DFT results

Q: What does RPBE at r2SCAN's lattice give for Ge on Al's site next to Si on Al's site in wurtzite AlN [P63mc] (charge 0, Cs symmetry)?
A: The ⟨d(Si–N)⟩ over 2 N neighbors of the defect Si is 1.743 Å.